SiMe2(NMe2)2 adsorbed on dried amorphous SiO2, with strained, exposed Si and 1.4 free OH per nm², non-dissociative adsorption, θ = 0.69 nm⁻² | r2SCAN+rVV10 (remark: one small patch, and a learned potential made the glass; the surface is metastable, as it has a lower form) | shortest bond from adsorbate N to surface Si 1.95 Å | largest change in Si-N bond length on adsorption 0.148 Å | largest change in C-N bond length on adsorption 0.059 Å | largest change in Si-C bond length on adsorption -0.027 Å
amorphous InGaZnO4 generated with a cooling rate of 270 K/ps, O atom (bonded to 2 In and 1 Ga at 1.82 to 2.20 Å), no defects, quench #2 | HSE06 on r2SCAN geometries (remark: such values missed their lab check; a learned potential made the glass) | quadrupole coupling C_Q of ¹⁷O 5.81 MHz
free-standing puckered GeSe ML with In at one Ge site | r2SCAN+rVV10 (remark: such values missed their lab check) | transition level above valence band (+1/0) 0.26 eV | transition level below conduction band (+1/0) 1.35 eV | transition level relative to the vacuum level (+1/0) -4.73 eV | transition level above valence band (0/-1) 0.75 eV | transition level below conduction band (0/-1) 0.86 eV | transition level relative to the vacuum level (0/-1) -4.24 eV
native cobalt oxide, modelled as wurtzite CoO(0001) with 5.7 bridging OH/nm², HfCl4 adsorbed on a full inhibitor layer of aniline (bound by aniline + OH* → C6H6N* + H2O; 3.6 per nm²), less one molecule per cell,, surface cell area 1.40 nm² | transition-state theory on HSE06-D3(BJ)//r2SCAN+rVV10 (remark: not checked against measurements; with estimated vibrations) | Arrhenius activation energy of molecular desorption (250 °C) 2.88 eV | log10 of the rate constant of molecular desorption in s⁻¹ (150 °C) -16.4 | log10 of the rate constant of molecular desorption in s⁻¹ (250 °C) -9.9 | log10 of the rate constant of molecular desorption in s⁻¹ (350 °C) -5.4